Calculated properties

amorphous 37.9In₂O₃–35.9ZnO–26.2WO₃ (mol%)
functional: r²SCAN+rVV10
remark: a learned potential made the glass; this method failed its lab check; its conductivities tend to be low
Allen–Feldman κ at 100 K: 0.407 W/(m K)
Allen–Feldman κ at 150 K: 0.523 W/(m K)
Allen–Feldman κ at 200 K: 0.601 W/(m K)
Allen–Feldman κ at 250 K: 0.654 W/(m K)
Allen–Feldman κ at 400 K: 0.737 W/(m K)
Allen–Feldman κ at 500 K: 0.763 W/(m K)

amorphous As29Ge22Sb10Te39
functional: r²SCAN+rVV10
remark: a learned potential made the glass; this method failed its lab check; its conductivities tend to be low
Allen–Feldman κ at 100 K: 0.137 W/(m K)
Allen–Feldman κ at 150 K: 0.143 W/(m K)
Allen–Feldman κ at 200 K: 0.145 W/(m K)
Allen–Feldman κ at 250 K: 0.146 W/(m K)
Allen–Feldman κ at 400 K: 0.148 W/(m K)
Allen–Feldman κ at 500 K: 0.148 W/(m K)

amorphous 51ZnO–30SiO₂–19WO₃ (mol%)
functional: r²SCAN+rVV10
remark: a learned potential made the glass; this method failed its lab check; its conductivities tend to be low
Allen–Feldman κ at 100 K: 0.344 W/(m K)
Allen–Feldman κ at 150 K: 0.434 W/(m K)
Allen–Feldman κ at 200 K: 0.491 W/(m K)
Allen–Feldman κ at 250 K: 0.531 W/(m K)
Allen–Feldman κ at 400 K: 0.601 W/(m K)
Allen–Feldman κ at 500 K: 0.626 W/(m K)

a-As₄₀Te₃₃Se₂₇
functional: r²SCAN+rVV10
remark: a learned potential made the glass; this method failed its lab check; its conductivities tend to be low
Allen–Feldman κ at 100 K: 0.125 W/(m K)
Allen–Feldman κ at 150 K: 0.130 W/(m K)
Allen–Feldman κ at 200 K: 0.133 W/(m K)
Allen–Feldman κ at 250 K: 0.134 W/(m K)
Allen–Feldman κ at 400 K: 0.135 W/(m K)
Allen–Feldman κ at 500 K: 0.135 W/(m K)

amorphous 60Al₂O₃–40Y₂O₃ (mol%)
functional: r²SCAN+rVV10
remark: a learned potential made the glass; this method failed its lab check; its conductivities tend to be low
Allen–Feldman κ at 600 K: 1.19 W/(m K)

amorphous 64Ta₂O₅–16.2Al₂O₃–19.8BaO (mol%)
functional: r²SCAN+rVV10
remark: a learned potential made the glass; this method failed its lab check; its conductivities tend to be low
Allen–Feldman κ at 100 K: 0.322 W/(m K)
Allen–Feldman κ at 150 K: 0.431 W/(m K)
Allen–Feldman κ at 200 K: 0.511 W/(m K)
Allen–Feldman κ at 250 K: 0.571 W/(m K)
Allen–Feldman κ at 400 K: 0.675 W/(m K)
Allen–Feldman κ at 500 K: 0.709 W/(m K)

amorphous 52Ta₂O₅–35Ga₂O₃–13Nb₂O₅ (mol%)
functional: r²SCAN+rVV10
remark: a learned potential made the glass; this method failed its lab check; its conductivities tend to be low
Allen–Feldman κ at 100 K: 0.372 W/(m K)
Allen–Feldman κ at 150 K: 0.494 W/(m K)
Allen–Feldman κ at 200 K: 0.578 W/(m K)
Allen–Feldman κ at 250 K: 0.640 W/(m K)
Allen–Feldman κ at 400 K: 0.748 W/(m K)
Allen–Feldman κ at 500 K: 0.784 W/(m K)

amorphous Si55H37N8 at 1.890 g/cm³
functional: r²SCAN+rVV10
remark: a learned potential made the glass; this method failed its lab check; its conductivities tend to be low
Allen–Feldman κ at 100 K: 0.296 W/(m K)
Allen–Feldman κ at 150 K: 0.375 W/(m K)
Allen–Feldman κ at 200 K: 0.423 W/(m K)
Allen–Feldman κ at 250 K: 0.454 W/(m K)
Allen–Feldman κ at 400 K: 0.497 W/(m K)
Allen–Feldman κ at 500 K: 0.510 W/(m K)

amorphous 73.9SiO₂–17.4BaO–5.4Al₂O₃–3.3P₂O₅ (mol%)
functional: r²SCAN+rVV10
remark: a learned potential made the glass; this method failed its lab check; its conductivities tend to be low
Allen–Feldman κ at 600 K: 0.872 W/(m K)

amorphous Hf51Sr30Zr19 oxide
functional: r²SCAN+rVV10
remark: a learned potential made the glass; this method failed its lab check; its conductivities tend to be low
Allen–Feldman κ at 600 K: 0.821 W/(m K)

a-Zn₁₄.₂₉Ga₂₈.₅₇O₅₇.₁₄
functional: r²SCAN+rVV10
remark: a learned potential made the glass; this method failed its lab check; its conductivities tend to be low
Allen–Feldman κ at 600 K: 0.931 W/(m K)

amorphous Al69Y31 oxide
functional: r²SCAN+rVV10
remark: a learned potential made the glass; this method failed its lab check; its conductivities tend to be low
Allen–Feldman κ at 600 K: 1.30 W/(m K)

a-Sb₅₃Te₂₈S₁₉
functional: r²SCAN+rVV10
remark: a learned potential made the glass; this method failed its lab check; its conductivities tend to be low
Allen–Feldman κ at 600 K: 0.159 W/(m K)

a-Ge₃₀Sb₁₈Te₅₂
functional: r²SCAN+rVV10
remark: a learned potential made the glass; this method failed its lab check; its conductivities tend to be low
Allen–Feldman κ at 600 K: 0.167 W/(m K)

amorphous 52.5SiO₂–35.8HfO₂–11.7Y₂O₃ (mol%)
functional: r²SCAN+rVV10
remark: a learned potential made the glass; this method failed its lab check; its conductivities tend to be low
Allen–Feldman κ at 100 K: 0.354 W/(m K)
Allen–Feldman κ at 150 K: 0.475 W/(m K)
Allen–Feldman κ at 200 K: 0.559 W/(m K)
Allen–Feldman κ at 250 K: 0.620 W/(m K)
Allen–Feldman κ at 400 K: 0.726 W/(m K)
Allen–Feldman κ at 500 K: 0.763 W/(m K)

amorphous 56.5HfO₂–30.5WO₃–13La₂O₃ (mol%)
functional: r²SCAN+rVV10
remark: a learned potential made the glass; this method failed its lab check; its conductivities tend to be low
Allen–Feldman κ at 600 K: 0.768 W/(m K)

a-Si₅₆H₄₄ (mass density 1.948 g cm⁻³)
functional: r²SCAN+rVV10
remark: a learned potential made the glass; this method failed its lab check; its conductivities tend to be low
Allen–Feldman κ at 600 K: 0.583 W/(m K)

amorphous 69ZrO₂–31MgO (mol%)
functional: r²SCAN+rVV10
remark: a learned potential made the glass; this method failed its lab check; its conductivities tend to be low
Allen–Feldman κ at 100 K: 0.507 W/(m K)
Allen–Feldman κ at 150 K: 0.738 W/(m K)
Allen–Feldman κ at 200 K: 0.901 W/(m K)
Allen–Feldman κ at 250 K: 1.01 W/(m K)
Allen–Feldman κ at 400 K: 1.18 W/(m K)
Allen–Feldman κ at 500 K: 1.23 W/(m K)

amorphous 56.9Al₂O₃–37.4HfO₂–5.7Nb₂O₅ (mol%)
functional: r²SCAN+rVV10
remark: a learned potential made the glass; this method failed its lab check; its conductivities tend to be low
Allen–Feldman κ at 600 K: 1.35 W/(m K)

amorphous 59.6SiO₂–34CaO–6.4Y₂O₃ (mol%)
functional: r²SCAN+rVV10
remark: a learned potential made the glass; this method failed its lab check; its conductivities tend to be low
Allen–Feldman κ at 100 K: 0.433 W/(m K)
Allen–Feldman κ at 150 K: 0.580 W/(m K)
Allen–Feldman κ at 200 K: 0.675 W/(m K)
Allen–Feldman κ at 250 K: 0.740 W/(m K)
Allen–Feldman κ at 400 K: 0.851 W/(m K)
Allen–Feldman κ at 500 K: 0.890 W/(m K)

amorphous 66.7SiO₂–27.5GeO₂–5.8Nb₂O₅ (mol%)
functional: r²SCAN+rVV10
remark: a learned potential made the glass; this method failed its lab check; its conductivities tend to be low
Allen–Feldman κ at 600 K: 0.832 W/(m K)

a-Si₆₇C₃₃ (mass density 2.599 g cm⁻³)
functional: r²SCAN+rVV10
remark: a learned potential made the glass; this method failed its lab check; its conductivities tend to be low
Allen–Feldman κ at 100 K: 0.432 W/(m K)
Allen–Feldman κ at 150 K: 0.637 W/(m K)
Allen–Feldman κ at 200 K: 0.766 W/(m K)
Allen–Feldman κ at 250 K: 0.849 W/(m K)
Allen–Feldman κ at 400 K: 0.965 W/(m K)
Allen–Feldman κ at 500 K: 0.998 W/(m K)

amorphous 54SiO₂–25.5Al₂O₃–20.4La₂O₃ (mol%)
functional: r²SCAN+rVV10
remark: a learned potential made the glass; this method failed its lab check; its conductivities tend to be low
Allen–Feldman κ at 100 K: 0.372 W/(m K)
Allen–Feldman κ at 150 K: 0.519 W/(m K)
Allen–Feldman κ at 200 K: 0.625 W/(m K)
Allen–Feldman κ at 250 K: 0.700 W/(m K)
Allen–Feldman κ at 400 K: 0.828 W/(m K)
Allen–Feldman κ at 500 K: 0.871 W/(m K)

a-As₃₁Ge₂₅Se₄₄
functional: r²SCAN+rVV10
remark: a learned potential made the glass; this method failed its lab check; its conductivities tend to be low
Allen–Feldman κ at 600 K: 0.162 W/(m K)